{"formula": "V3B2", "sg": "P4/mbm", "case": "Au substituting for vanadium (12-fold site), 1 in every 18 substituted", "xc": "DFT (LDA)", "remark": "doubtful: it includes the strain energy of another functional's geometry", "substitutional energy [eV]": 2.0}
{"formula": "digallium pentatelluride", "sg": "I4/m", "case": "Al substituting for Ga, 1 in every 16 substituted", "xc": "PET-OMat-S (machine-learned potential)", "substitutional energy [eV]": -0.3}
{"formula": "ordered PbSe0.5Te0.5", "sg": "Pm", "case": "As substituting for Te (site 2 of 3), 1 in every 6 substituted", "xc": "DFT (LDA)", "remark": "doubtful: it includes the strain energy of another functional's geometry", "substitutional energy [eV]": 0.9}
{"formula": "Zr7C2N5", "sg": "P-1", "case": "O substituting for N (site 1 of 3), 1 in every 10 substituted", "xc": "DFT (r2SCAN)", "substitutional energy [eV]": -1.7}
{"formula": "Mo2Ru3Ni3", "sg": "P-6m2", "case": "Ag substituting for Ru, 1 in 9", "xc": "MS0", "remark": "doubtful: it includes the strain energy of another functional's geometry", "substitutional energy [eV]": 1.5}
{"formula": "Lu2ScAlO6", "sg": "R3", "case": "Hf substituting for Sc, 1 in every 4 substituted", "xc": "PET-OMat-S (machine-learned potential)", "substitutional energy [eV]": 0.4}
{"formula": "Ba4Ta2O9", "sg": "P63/m", "case": "Ca substituting for Ba (site 3 of 3), 1 in 8", "xc": "r2SCAN+D3(BJ)", "remark": "doubtful: it includes the strain energy of another functional's geometry", "substitutional energy [eV]": -0.2}
{"formula": "CdZn2S2Te", "sg": "Imm2", "case": "Br substituting for Te, 1 in every 5 substituted", "xc": "hybrid DFT (HSE06)", "remark": "doubtful: it includes the strain energy of another functional's geometry", "substitutional energy [eV]": 0.5}